Computed values

gas-phase dissociation GaHMeCl⁺ → GaMeCl + H⁺ by ωB97M-V//ωB97X-D3(BJ) (remark: not checked against measurements) -> energy of dissociation at 0 K 6.97 eV
gas-phase reaction ZrF3(NH2)⁻ → ZrF3 + NH2⁻ by ωB97M-V//ωB97X-D3(BJ) (remark: not checked against measurements) -> energy of dissociation at 0 K 3.91 eV
the gas-phase dissociation TiCl3(NSi2H6)⁺ → TiCl2(NSi2H6) + Cl⁺ by ωB97M-V//ωB97X-D3(BJ) (remark: not checked against measurements; the ion is at best metastable) -> energy of dissociation at 0 K 7.27 eV
the gas-phase dissociation ZrCl(OMe)3⁺ → Zr(OMe)3 + Cl⁺ by ωB97M-V//ωB97X-D3(BJ) (remark: not checked against measurements) -> energy of dissociation at 0 K 8.73 eV
gas-phase dissociation SiH3(OAc)⁺ (in loosely held pieces) → SiH3 + OAc⁺ (rearranged) by ωB97M-V//ωB97X-D3(BJ) (remark: not checked against measurements) -> energy of dissociation at 0 K 2.70 eV
gas-phase dissociation Rh(C5Me5)(CO)⁻ → Rh(CO)⁻ + C5Me5 by ωB97M-V//ωB97X-D3(BJ) (remark: not checked against measurements) -> energy of dissociation at 0 K 3.12 eV
breakup of the free negative ion SnHBr3⁻ into SnHBr2⁻ and Br fragments by ωB97M-V//ωB97X-D3(BJ) (remark: not checked against measurements) -> energy of dissociation at 0 K 1.83 eV
gas-phase dissociation CF3COMe⁻ → CF3CO + CH3⁻, parent molecule: 1,1,1-trifluoroacetone by ωB97M-V//ωB97X-D3(BJ) (remark: not checked against measurements) -> energy of dissociation at 0 K 3.94 eV